Simulation summary

## P at the Σ13 (320)[001] symmetric tilt grain boundary in fcc Cu, one solute atom per 0.69 nm²
r2SCAN meta-GGA results
remark: not checked against measurements
free-surface segregation energy from a substitutional site in bulk Cu (negative if bound) (solute left where the cleavage finds it): -1.36 eV